WCl5 adsorbed on Si(110), with one H on each top Si atom, coverage 0.80 per nm², intact; r2SCAN+rVV10; shortest bond from adsorbate W to surface H: 2.22 angstrom; largest W-Cl bond length change upon adsorption: 0.097 angstrom